Calculated properties

V_Si + H near the interface of an amorphous SiO₂ film on amorphous InGaZnO₄, at a depth of 1.8 Å in amorphous SiO₂ from interface 1 | TASK (remark: one site in one model; a metastable level in HSE06; the passivant doesn't stay bonded at the defect; the defect moves or rebonds away from this site; includes a wider rearrangement of the stack; an unsure charge correction; the same calculation in HSE06 missed its lab check) | transition level above valence band of amorphous InGaZnO4 (-1/-2) 2.07 eV | transition level above valence band of amorphous InGaZnO4 (-2/-3) 0.25 eV